RbUI4 (space group C2/m, No. 12) by r2SCAN+rVV10 shifted to the HSE06 gap => n(589 nm) at 21° from the a axis 1.98, refractive index at 36° from [001] at a wavelength of 589 nm 2.00, nb(589 nm) 2.62